Crystal, Symmetry, Case, Method, Remark, Result
ZnCl2(ads) on W(110), -, -, rev-vdW-DF2, "this method missed its lab check on binding energies; some starts fell apart, so it may be short-lived", Gibbs free energy change on adsorption (harmonic) at 200 °C and 10 Pa -1.09 eV; Gibbs free energy change on adsorption (harmonic) at 300 °C and 10 Pa -0.86 eV; Gibbs free energy change on adsorption (harmonic) at 400 °C and 10 Pa -0.64 eV
Ge (germanium), -, "oxygen–boron defect pair (O_{i}–B_{Ge}), at the measured lattice, charge -1, C1 but nearly Cs symmetry, local vibrational mode: the 2nd highest of 5, shared by the defect's O and B", DFT-HSE06, -, harmonic frequency calculated in the 64-atom host supercell with one k-point 598 cm^-1
monoclinic zirconium(IV) oxide, "P2_1/c, monoclinic", "nitrogen–hafnium defect pair (N_{O}–Hf_{Zr}), charge 0, spin 1/2, on the O site with 3 Zr at a mean 2.09 Å, about C1 symmetry, nucleus: O with 1 Hf at 2.04 Å and 2 Zr at 2.08 to 2.16 Å, 2.82 Å from the atom with the most spin", DFT-HSE06, this charge is never the stable one, PAW-sphere p spin population of the atom 0.024 electrons
h-BN, P63/mmc, "Be on B's site next to N on B's site, at the measured lattice, charge +1, Cs symmetry", DFT-PBEsol, -, minimum N-N bond distance at the defect site 1.298 Å; average distance between the defect Be atom and 2 neighboring N atoms 1.525 Å
TiSi2, Fddd, "randomly placed Pt atoms on Ti sites, 11.9 per 100 lattice sites, or 36% of the Ti sites, atoms at rest, averaged over directions", r²SCAN + Kubo-Greenwood on PBEsol geometries, "many defects may have changed form on relaxing; a cell changed shape, which a film might not allow", residual resistivity ρ0 223 micro-ohm cm; specific residual resistivity of the defects ρ0/c 19 μΩ cm per % of sites
Ru (elemental ruthenium), "P6_3/mmc, hexagonal", "freestanding (11-20) thin film (t = 0.68 nm), 5 atomic layers, with 5 H atoms/nm² adsorbed in an ordered layer on the top face, 300 K, current along [1-100]", RPBE on rescaled r²SCAN geometries, not checked against measurements; functionals differ widely on its moments, G_ball/W (ΔEF = -0.2 eV) 5.75 G₀/nm; G_ball/W (ΔEF = -0.1 eV) 6.37 G₀/nm; G_ball/W (ΔEF = +0.1 eV) 5.26 G₀/nm; G_ball/W (ΔEF = +0.2 eV) 5.30 G₀/nm
amorphous indium titanium oxide (In:Ti = 5:1 in atomic ratio) with interstitial hydrogen, -, "charge -1, with H bonded to In at 1.79 Å, In at 1.93 Å, In at 2.16 Å, and 2.25 Å from the nearest O", DFT-r2SCAN, a learned potential made the glass; this method's wavenumbers just missed their lab check, top harmonic frequency among the H vibrations 1788 cm^-1; Bader charge of H -0.47 e
O interstitial near the SiO2/4H-SiC(11-20) interface, -, "7.4 Å into the 4H-SiC from interface 2, bonded to 1 C + 1 Si at charge 0, bonded to 4 Si at charge -2", DFT-r2SCAN, one site in one model; shallow levels aren't counted, "q(EF = E_VBM), 4H-SiC 0.00 e; stable charge state at the CBM of 4H-SiC -2 e"
Al substituting for Cu at the coincidence interface of Al-terminated θ-CuAl2(001) with Ta-terminated WC-type TaN(0001), -, "one antisite atom per 1.08 nm², matched at 3:15 surface cells, rotated by 15°, TaN strained by 0.1% and -3.7%", DFT-r2SCAN, "not checked against measurements; an idealized interface, with no sites tried inside the TaN; the fracture surfaces are metastable; may depend strongly on the coverage; the host has moments that may be an artifact; the conductor would break within itself first", "surface segregation energy E_seg^surf relative to the antisite in bulk CuAl2, antisite on the CuAl2 fracture surface (negative if bound) -1.04 eV"
hydroxyl-covered (0001) face of hexagonal La2O3 with an areal density of 10.0 OH nm⁻², -, "reaction O-AlCl2* + H2O → O-AlCl(OH)* + HCl (co-reactant's ligand exchange; following O-H* + AlCl3 → O-AlCl2* + HCl; the grafted Al is bonded to one O and one OH of the surface), 1.20 nm² cell", RPBE//r²SCAN+rVV10, not checked against measurements; other bonds change too, reaction energy from separated reactants to separated products 0.41 eV; reaction energy excluding product desorption (separated reactants to adsorbed products) 0.29 eV; desorption energy of the gaseous product 0.12 eV
amorphous ternary oxide containing indium and zinc in a mole ratio of 2 to 1, -, "In atom (bonded to 5 O; to 6 O without the defect; 3.01 Å from the defect) at interstitial H (charge -1; as H on metal; nearest metals In at 1.8 Å, In at 1.9 Å, In at 3.0 Å, In at 3.4 Å and Zn at 3.7 Å)", DFT-r2SCAN, "not checked against measurements; a learned potential made the glass; usually not the lowest form at this charge; includes a lasting rearrangement of the glass; without the cell's charged background, about 0.2 eV higher per unit of positive charge; with the core hole its sign may differ", initial-state ΔBE(In 1s) vs. the In mean in the defect-free film 0.18 eV; initial-state chemical shift of the In 1s XPS binding energy from the same atom's defect-free value 0.39 eV
free-standing (111) slab of polar orthorhombic (Pca21) Hf0.5Zr0.5O2 with 5 cation layers, -, "polar axis c, Hf and Zr in alternate planes, with 4 × (O added as a peroxide) on each face per 45 Å² cell", one-shot HSE06 on r²SCAN+rVV10 orbitals and geometries, not checked against measurements; the k-mesh can miss a band edge, ionization energy I at the face with positive polarization charge 7.44 eV; VBM depth below the vacuum level of the negative polar face 8.57 eV; electron affinity (EA) on the face with positive polarisation charge 3.48 eV; χ (P⁻ surface) 4.60 eV; calculated Eg (counting any surface states) 3.97 eV
non-crystalline In–Ga–Zn oxide with [In]:[Ga]:[Zn] = 2:1:3, -, "Zn atom (bonded to 4 O; 3.61 Å from the defect) at an O vacancy holding one H (charge +1; as H on metal; the missing O was bonded to 2 In and 2 Zn; nearest metals Zn at 2.0 Å, In at 2.3 Å, In at 2.3 Å, Zn at 3.0 Å and Zn at 3.1 Å)", DFT-r2SCAN, such values missed their lab check; a learned potential made the glass, ⁶⁷Zn NMR quadrupolar coupling parameter C_Q 13.8 MHz; EFG tensor asymmetry 0.88
"lithium and silicon co-doped zinc blende GaN, 2.08 at.% Li and 4.17 at.% Si on the cation sublattice", -, "stress-free, one quasi-random Ga45Si2LiN48 cell", r²SCAN+rVV10, -, ECN(Ga) 4.0; mean Ga bond length 1.941 Å; ECN(Li) 4.0; mean Li bond length 2.009 Å; ECN(Si) 4.0; mean Si bond length 1.778 Å
an adatom of Co on free-standing monolayer 1T-SnS2, -, -, rev-vdW-DF2, "the adatom has sunk in, nearly as a split interstitial; such values missed their lab check", (+/0) charge transition level above the VBM 0.73 eV; (+/0) charge transition level below the CBM 0.75 eV; vacuum-referenced (+1/0) charge transition level -6.21 eV
tetragonal P42/nmc ZrO2 with Ce substituting 6.25% of the cations, -, "clamped to the polar phase's (111) plane at +1% biaxial strain, in its own lowest orientation, one quasi-random Zr30Ce2O64 cell", HSE06 on r²SCAN+rVV10 geometries, the same calculation in r2SCAN+rVV10 missed its lab check, relative energy with respect to the ferroelectric Pca2_1 film 21.4 meV per formula unit